Calculated properties

DFT (r2SCAN) predicts that LaScAl$_{2}$O$_{6}$ (#164) (uniaxial [11$\bar{2}$0] strain of +1.5%) has a volume of 11.9 Å³/atom.

DFT (r2SCAN) gives Mo$_{4}$Ag$_{3}$O$_{12}$ (#204) a volume of 12.0 Å³/atom.